First-principles data

DFT (PBEsol) run on Mg2Zn3S4Se (R3m), on the lattice of Cd2Zn3S4Se finished: lowest optical-branch frequency at the BZ center (negative for an imaginary mode) = 38.97 1/cm, mean electronic dielectric constant ε∞ = 5.508, directionally averaged long-wavelength refractive index = 2.347
PET-OMAD-S (machine-learned potential) run on zirconium tungsten vanadium carbide ZrWVC3 (P3m1) finished: lowest optical-branch frequency at the BZ center (negative for an imaginary mode) = 119.3 1/cm
revPBE+D3(BJ) run on romarchite (SnO), +1.6% biaxial strain in the (001) plane finished: lowest optical-branch frequency at the BZ center (negative for an imaginary mode) = 103.2 1/cm
DFT (PBEsol) run on B20 CoGe (P213), at 6 GPa finished: lowest optical-branch frequency at the BZ center (negative for an imaginary mode) = 150.3 1/cm
DFT (PBE) run on GaAl2SbAs2 (I-4m2), at 6 GPa finished: lowest optical-branch frequency at the BZ center (negative for an imaginary mode) = 57.12 1/cm
DFT (PBEsol) run on CsLiI2 (P-3m1) finished: lowest optical-branch frequency at the BZ center (negative for an imaginary mode) = 49.83 1/cm
DFT (PBEsol) run on tungsten molybdenum silicide W2MoSi6 (C222), -2% biaxial strain in the (001) plane finished: lowest optical-branch frequency at the BZ center (negative for an imaginary mode) = 156.4 1/cm
Stillinger-Weber (force field) run on tungsten telluride WTe2, ultrathin sheet, +1.6% uniaxial strain in its plane, at right angles to a shortest lattice vector finished: lowest optical-branch frequency at the BZ center (negative for an imaginary mode) = 111.1 1/cm
MACE-MPA-0 (machine-learned potential) run on Sc2Pt8GaSb (R3m) finished: lowest optical-branch frequency at the BZ center (negative for an imaginary mode) = -79.07 1/cm
PBE+D3(BJ) run on GaBNP (P-6m2), on the lattice of AlBNP finished: lowest optical-branch frequency at the BZ center (negative for an imaginary mode) = 43.60 1/cm
PET-OMat-S (machine-learned potential) run on hafnium vanadium oxide HfV2O6 (C222) finished: lowest optical-branch frequency at the BZ center (negative for an imaginary mode) = 67.94 1/cm
DFT (PBEsol) run on CSiO4 (Cmmm) finished: lowest optical-branch frequency at the BZ center (negative for an imaginary mode) = -648.6 1/cm, mean electronic dielectric constant ε∞ = 5.226, directionally averaged long-wavelength refractive index = 2.286
PET-OMat-S (machine-learned potential) run on Cu2Ga2SSe3 (C2) finished: lowest optical-branch frequency at the BZ center (negative for an imaginary mode) = 61.32 1/cm
r2SCAN meta-GGA run on In2AlN3 (P3m1) finished: lowest optical-branch frequency at the BZ center (negative for an imaginary mode) = 49.89 1/cm
DFT-LDA run on Pb2HfZrO6 (P4/mmm), at 16 GPa finished: lowest optical-branch frequency at the BZ center (negative for an imaginary mode) = -158.4 1/cm
PET-OMAD-S (machine-learned potential) run on Ti4S7Se (R3m) finished: lowest optical-branch frequency at the BZ center (negative for an imaginary mode) = 96.42 1/cm
DFT (PBEsol) run on TiO2 (P42/nmc) finished: lowest optical-branch frequency at the BZ center (negative for an imaginary mode) = -101.9 1/cm, mean electronic dielectric constant ε∞ = 8.083, directionally averaged long-wavelength refractive index = 2.843, extraordinary minus ordinary refractive index = -0.446 [expt.: TiO2 (phase not stated): refractive index = 2.586; TiO2 (rutile, P42/mnm): electronic permittivity = 7 (single crystal, direction not clearly stated), size of the birefringence = 0.29 (at 589 nm, uniaxial positive)]
PET-OMAD-S (machine-learned potential) run on Ga4Se3Te3 (C2) finished: lowest optical-branch frequency at the BZ center (negative for an imaginary mode) = 41.77 1/cm
DFT-LDA run on Ag3Al intermetallic (Fm-3m) finished: lowest optical-branch frequency at the BZ center (negative for an imaginary mode) = 121.0 1/cm
DFT (PBEsol) run on Mg4SSe3 (P-6m2) finished: lowest optical-branch frequency at the BZ center (negative for an imaginary mode) = 67.17 1/cm, mean electronic dielectric constant ε∞ = 5.020, directionally averaged long-wavelength refractive index = 2.240, extraordinary minus ordinary refractive index = 0.182
PET-MAD-S 1.6 (machine-learned potential) run on zirconium tungsten sulfide ZrWS4 (Pc) finished: lowest optical-branch frequency at the BZ center (negative for an imaginary mode) = 65.70 1/cm
DFT (PBEsol) run on Na3As-type Na3Sb, +3% uniaxial strain along [1-100] finished: lowest optical-branch frequency at the BZ center (negative for an imaginary mode) = 41.64 1/cm
MACE-MPA-0+D3(BJ) (machine-learned potential) run on Ga2TeSe (P3m1), +1.6% biaxial strain in the (0001) plane, other dimensions held finished: lowest optical-branch frequency at the BZ center (negative for an imaginary mode) = 23.21 1/cm
r2SCAN meta-GGA run on TiW intermetallic (Cmmm), -3% uniaxial strain along [010] finished: lowest optical-branch frequency at the BZ center (negative for an imaginary mode) = 151.5 1/cm